DFT results

At the PBEsol level, NbRu2Al6 in Fmmm shows a DOS within ~0.2 eV of E_F of 0.806 states/eV per atom, a spin polarization ratio near the Fermi energy of -2.19 % and a maximum atom-resolved spin moment of 0.266 Bohr magnetons.